Simulation summary

At the PBEsol at r2SCAN's lattice level, the carbon–nitrogen complex (C_i–N_i) in Si (charge 0, Cs symmetry, local vibrational mode: the highest of 6, shared by the defect's N and C) shows a harmonic wavenumber (64-site cell, one k-point) of 1092 cm-1.